Computed values

[CHGNet 0.3.0+D3(BJ) (machine-learned potential)] AgBiS2 (space group R-3m), +2.4% uniaxial strain along [11-20] (remark: without LO-TO splitting): highest-frequency Γ mode without LO–TO splitting = 191 cm⁻¹
[DFT (LDA)] RuCoAl2 (space group P4/mmm) (remark: without LO-TO splitting): highest-frequency Γ mode without LO–TO splitting = 398 cm⁻¹